{"compound": "trigonal Mg₂Pt₃Zn", "space_group": "P-3m1, No. 164", "method": "r2SCAN", "PDOS(EF) of platinum 5d orbitals per eV per atom of Pt": 0.49, "PDOS(EF) of zinc 3d orbitals per eV per atom of Zn": 0.009}
{"compound": "triclinic ordered AgCd₀.₅Zn₀.₅F₄", "space_group": "P-1, No. 2", "method": "r2SCAN", "me* at 23° from the (010) plane normal [mₑ]": 3.0, "electron effective mass along an axis tilted 11 degrees from [10−1] [mₑ]": 6.1, "electron effective mass along an axis tilted 21 degrees from [111] [mₑ]": 16}
{"compound": "CsRb2TlBi2", "space_group": "Ibam", "method": "r2SCAN+rVV10", "Rb quadrupolar coupling constant CQ (absolute value) [MHz]": 15.4, "highest nuclear quadrupole resonance frequency of rubidium [MHz]": 7.90, "electric field gradient Vzz at Tl [×10²¹ V/m²]": 1.79, "EFG asymmetry (Tl)": 0.87, "electric field gradient Vzz at Bi [×10²¹ V/m²]": -70.5, "EFG asymmetry (Bi)": 0.30}
{"compound": "monoclinic Au₃In₂Sn₂", "space_group": "C2/m, No. 12", "method": "r2SCAN", "Au–Sn nearest-neighbor distance [Å]": 2.78, "Au–In nearest-neighbor distance [Å]": 2.81}
{"compound": "triclinic YAgMo₂O₈", "space_group": "P-1, No. 2", "method": "r2SCAN", "elastic shear modulus [GPa]": 34.3, "E-modulus [GPa]": 88.9, "Poisson's ratio ν": 0.30, "mass density [g/cm3]": 5.45, "bulk modulus [GPa]": 58.1, "Ranganathan–Ostoja-Starzewski anisotropy index": 2.7}
{"compound": "orthorhombic ordered CuGe₀.₇₅Si₀.₂₅O₃", "space_group": "Pmm2, No. 25", "method": "r2SCAN+rVV10 shifted to the HSE06 gap", "n∞": 1.84, "ion-clamped dielectric constant": 3.40, "refractive index at a wavelength of 589 nm": 1.88, "long-wavelength refractive-index anisotropy": 0.136, "589 nm birefringence": 0.154, "reciprocal dispersive power": 29}
{"compound": "tetragonal Mg₄Ir₃Cu", "space_group": "I4/mmm, No. 139", "method": "r2SCAN", "Ir 5d electron count per atom (filled states)": 8.7, "occupied Ir 5d band center relative to the Fermi level [eV]": -2.00, "Cu 3d electron count per atom (filled states)": 9.8, "occupied Cu 3d band center relative to the Fermi level [eV]": -2.89}
{"compound": "tetragonal LaY₂In₉", "space_group": "P4/mmm, No. 123", "method": "r2SCAN", "PDOS(EF) of lanthanum 5d orbitals per eV per atom of La": 0.54, "PDOS(EF) of lanthanum 4f orbitals per eV per atom of La": 0.16, "PDOS(EF) of yttrium 4d orbitals per eV per atom of Y": 0.56, "PDOS(EF) of indium 5s orbitals per eV per atom of In": 0.11, "PDOS(EF) of indium 5p orbitals per eV per atom of In": 0.28}
{"compound": "orthorhombic AgCrTaS₄", "space_group": "Imma, No. 74", "method": "r2SCAN", "magnetic moment [μB per atom]": 0.50}
{"compound": "Ca4AsBr5", "space_group": "C2/m", "method": "r2SCAN+rVV10", "enthalpy of formation [eV/atom]": -2.12}
{"compound": "trigonal La₂MgZn₆", "space_group": "P-3m1, No. 164", "method": "r2SCAN", "ρλ product along the least favorable axis [×10⁻¹⁶ Ω m²]": 13.6}
{"compound": "orthorhombic ZrTiIr", "space_group": "Pnma, No. 62", "method": "r2SCAN", "N(EF) with SOC [per eV per atom]": 0.68, "atomization energy per atom with SOC [eV/atom]": 6.36}
{"compound": "triclinic C₇H₇N₃O₆", "space_group": "P-1, No. 2", "method": "r2SCAN+rVV10", "H–N nearest-neighbor distance [Å]": 1.02, "C–H nearest-neighbor distance [Å]": 1.08, "H–O nearest-neighbor distance [Å]": 1.09, "O–N nearest-neighbor distance [Å]": 1.22, "C–O nearest-neighbor distance [Å]": 1.23, "C–N nearest-neighbor distance [Å]": 1.32}
{"compound": "orthorhombic CuTaO₃", "space_group": "Pnma, No. 62", "method": "r2SCAN", "atomization energy per atom with SOC [eV/atom]": 6.20}
{"compound": "orthorhombic Y₂FeB₁₀", "space_group": "Pbam, No. 55", "method": "r2SCAN", "elastic shear modulus [GPa]": 125, "E-modulus [GPa]": 307, "Poisson's ratio ν": 0.23, "mass density [g/cm3]": 4.45, "bulk modulus [GPa]": 187, "Ranganathan–Ostoja-Starzewski anisotropy index": 1.3}
{"compound": "triclinic BaMn₂AsN₂", "space_group": "P-1, No. 2", "method": "r2SCAN", "stiffness matrix element C11 [GPa]": 143, "stiffness matrix element C12 [GPa]": 23.6, "stiffness matrix element C13 [GPa]": 19.3, "stiffness matrix element C22 [GPa]": 71.9, "stiffness matrix element C23 [GPa]": 28.8, "stiffness matrix element C33 [GPa]": 69.6}